DFT results

| Crystal | Space group | System | Method | Remark | Result |
|---|---|---|---|---|---|
| clean SrO-terminated tetragonal SrTiO3(001) surface after substitution of 9.9 O nm⁻² by 2 F each | - | reaction O(surface) + F2(g) → 2 F(surface) + 1/2 O2(g), 1.21 nm^2 surface supercell | HSE06//r2SCAN+rVV10 | not checked against measurements; a rebuilt layer, which a real surface needn't reach | average reaction energy from zero to this coverage -5.51 eV |
| single Ga adatom on 4H-SiC(0001), with one H on each top Si atom | - | - | transition-state theory on HSE06//r2SCAN+rVV10 with r2SCAN+rVV10's prefactor | the same calculation in r2SCAN+rVV10 missed its lab check on barriers; only a scale, as the barrier is under 3 kT | adatom hop rate per path along the easy diffusion direction at 25 °C 6.8e+11 s⁻¹; adatom hop rate per path along the easy diffusion direction at 100 °C 7.5e+11 s⁻¹; adatom hop rate per path along the easy diffusion direction at 250 °C 8.5e+11 s⁻¹; adatom hop rate per path along the easy diffusion direction at 400 °C 9e+11 s⁻¹ |
| ordered Hf0.5Zr0.5O2 | No. 7 | tantalum–hydrogen complex (Ta_Hf–H_i), polar orthorhombic phase, Hf and Zr in alternate (001) planes, charge -1, spin 1/2, about C1 symmetry, nucleus: H with 1 Ta at 1.82 Å, 1 Zr at 2.02 Å and 1 Hf at 2.44 Å, part of the defect, 1.82 Å from the atom with the most spin | r2SCAN on HSE06 geometries | - | ¹H Fermi contact coupling -22.1 MHz; T(¹H) (A∥ = A_iso + 2T) 7.34 MHz; net spin within the atom's Voronoi cell 0.046 electrons |
| hydroxylated α-Al2O3(1-102), with 4.1 terminal OH and 4.1 bridging OH per nm², after adsorbing 1.6 HF per nm² | - | 1.22 nm^2 surface supercell | r2SCAN+rVV10 | the starting surface has a lower form | valence-band maximum (VBM) of the upper half-slab on the absolute vacuum scale -6.59 eV; vacuum-referenced CBM projected on the upper half of the slab -1.24 eV |
| surface reaction TaCl5_ad → TaCl4_ad + Cl_ad on Si-terminated TaSi2(10-12) in the presence of 17.7 coadsorbed Ta per nm² | - | cell cross-section 1.53 nm^2 | rev-vdW-DF2 | this method missed its lab check on clean surfaces' barriers; the layer has a lower arrangement that the search missed; the surface itself rearranges | transition-state energy relative to the gas-phase reactant -5.93 eV; change in transition-state energy from the clean surface, with both energies relative to the gas -4.40 eV |
| tetragonal tin monoxide | - | sodium–yttrium complex (Na_Sn–Y_Sn), charge 0, atom: Na with 4 O at 2.30 to 2.35 Å, part of the defect | HSE06 ΔSCF on r2SCAN geometries | such values missed their lab check, which had only other elements | Na 1s core-level shift with respect to Na_Sn in the -1 charge state 0.29 eV |
| aminated monoclinic HfO2(001) with surface densities of 3.8 bridging NH2/nm² and 3.8 bridging OH/nm² | - | band of the antisymmetric C-H stretch of CH3 bonded to Si (6 modes per cell) at the reacting site after the step N-H* + SiMe3(NMe2) → N-SiMe3* + HNMe2, supercell cross-section 1.1 nm² | r2SCAN+rVV10 | not checked against measurements; the product may have lower forms | surface-normal component of the infrared intensity per cell 32 km/mol |
| hexagonal germanium dioxide | - | fluorine–fluorine complex (F_O–F_O), minimum-energy configuration at every charge state | r²SCAN | the pair may not be bound; its two charges lie on unlike sites or axes; one charge would lose its carrier to a band; not checked against measurements | transition level (0/2-) above Ev 4.38 eV; shift per unit pressure of the (0/-2) defect level measured from the valence band edge, ET − EV -13 meV/GPa; d[EC − ε(0/-2)]/dP 55 meV/GPa |
| Ti transport along the coincidence interface of Cu(111) with β-Si3N4(0001) | - | near-coincidence 9:1 cell, rotated through 0°, Si3N4 layer under -0.3% and -0.3% in-plane strain | r²SCAN | this method missed its lab check; an idealized interface | excess energy of Ti on a substitutional site over the most favorable Ti configuration there 0.00 eV; energy of the Ti–vacancy complex on Cu sites above the most stable Ti configuration there 0.05 eV; energy penalty for Ti as an interstitial or interstitialcy relative to its most stable state there 0.29 eV |
| amorphous In-Zn oxide (In:Zn = 5:1) | - | O atom (bonded to 3 In and 1 Zn at 2.12 to 2.32 Å), defect-free, quenched sample 7 | HSE06 on r2SCAN geometries | such values missed their lab check; a learned potential made the glass | C_Q(¹⁷O) 3.91 MHz |
| the gas-phase abstraction Cu(Me-amd) + CH3 → Cu(CH3NC(CH3)NCH2) + CH4 | - | Me-amd: N,N'-dimethylacetamidinate | PBE0-D3(BJ)//ωB97X-D3(BJ) | the same calculation in ωB97M-V missed its lab check on activation energies | enthalpy of the doublet transition state relative to the separated reactants at 298 K -51.1 kJ/mol |
| substitutional Ni on an Al site at the metastable RuAl(110)/O-terminated α-quartz SiO2(0001) coincidence interface | - | one solute per 1.26 nm² of interface, lattice-matched at 10:6 surface cells with a 0° twist, mismatch strain of 1.1% and -1% taken up by SiO2 | r²SCAN | not checked against measurements; an idealized interface, with no sites tried inside the SiO2; the partner has distorted; the clean interface may be only metastable; the host has moments that may be an artifact; the interface was relaxed in a higher electronic state | lowest segregation energy, referenced to a substitutional site in bulk RuAl (negative values favour segregation) -0.28 eV |
| SiH3SiHSiH3 on Ni/Si-terminated NiSi(111) with preadsorbed acac (1.9 nm⁻²) | - | 1.54 nm² cell, acac: acetylacetonate | optB88-vdW//rev-vdW-DF2 | the same calculation in rev-vdW-DF2 missed its lab check on clean surfaces | E_form using SiH4 gas and H2 gas as references -0.95 eV |
| amorphous mixed oxide of indium, gallium and zinc in the atomic proportions 3:1:2 | - | In atom (bonded to 5 O and 1 H; to 5 O without the defect; 1.96 Å from the defect) at an O vacancy holding one H (charge -1; as H on metal; the missing O was bonded to 1 In and 2 Zn; nearest metals Zn at 1.8 Å, In at 1.9 Å, Zn at 1.9 Å, In at 3.1 Å and Ga at 3.5 Å) | LAK on r2SCAN geometries | such values missed their lab check, which had only other elements; a learned potential made the glass; it may ionize in a larger cell; metals trap two of the electrons, and in HSE06 such forms are almost never as stable as charge +1 | ¹¹⁵In quadrupolar coupling constant C_Q 127 MHz |
| CH2CH2OH(ads) on Ir(111) with an initial EtCp coverage of 1.9 per nm² | - | cell cross-section 1.61 nm^2 | rev-vdW-DF2 | this method missed its lab check on clean surfaces; the clean surface's cell may differ in width | change in adsorption energy relative to the clean surface (positive = weaker binding) 0.22 eV |
| the first transition state in the aqueous cleavage of the Si-N bond of SiCl(OH)2-NHSiH3 (a cluster model of nitride with leftover Cl) by HF with H3PO4 | - | 3 further explicit waters, etchant at 1 mol/L, its parts already together, associative path; at this point: Si-O forms and H transfer | B3LYP-D4/C-PCM | - | silicon–nitrogen separation along the bond to the leaving group 1.703 Å; unsigned wavenumber of the imaginary mode 125 cm⁻¹; forming Si–O bond distance 2.249 Å; ∠(incoming group···central atom–leaving group) 81 degrees |